SiF4 adsorbed on an IrSi(011) slab (axes b < a < c), Si-terminated and precovered with 15.3 Si per nm², supercell area of 1.57 nm² by rev-vdW-DF2 (remark: the layer is metastable) => longest intra-adsorbate F-Si bond length 1.58 Å